DFT results

Within PBEsol, the (10-10) RuIr surface [P-3m1] (4.7 Å thick film) is found to have a work function of 5.30 eV.
Within r2SCAN, the (10-10) Ta₅NbN₆ surface [P-62m] (9.0 Å thick film) is found to have a work function of 4.64 eV.